Calculated properties

| Formula | Symmetry | Functional | Mean distance from the Ti site to its 14 nearest neighbours [Å] |
|---|---|---|---|
| Ti2W3 | No. 12 | PBEsol | 2.914 |